Calculated properties

## Al₃GaZn₂O₈ (space group Cm), neutral O vacancy (V_O) (site 4 of 8), 28-atom supercell
DFT (LDA) results
average outward movement of the atoms coordinating the defect site: -0.105 Å
max. displacement of host atoms: 0.350 Å